We ran DFT (PBEsol) on orthorhombic perovskite magnesium metagermanate (uniaxial strain ε = +3% along [001]) and found that its maximum first-shell Ge–neighbour separation r_max is 1.931 Å and its mean transverse normal strain is -0.664 %.